Simulation summary

| crystal | space group | system | method | result |
|---|---|---|---|---|
| Sn2Ga3IrScY2 | Amm2 | - | PET-MAD-S 1.6 (machine-learned potential) | modulus of rigidity (Hill average) 43.17 GPa; E_VRH 108.6 GPa; maximum phonon frequency at Γ (simulation cell) 224.2 cm⁻¹; ν (Hill average) 0.258; longitudinal wave velocity of the polycrystalline aggregate 4.185 km s⁻¹; isotropic aggregate V_S 2.391 km s⁻¹ |
| Fe6Ni8AlGa | Cmmm | - | HISS | computed energy gap 0.00 eV |
| Ti8CO4 | P-4m2 | N_{O} (site 2 of 3), substitution level 1/8 | DFT (LDA) | mean density of states in a window of roughly ±0.4 eV centred on E_F 0.677 states/eV per atom |
| uranium sesquinitride (U2N3) | P-3m1 | - | DFT (r2SCAN) | magnetic moment per atom 0.60 μ_B/atom |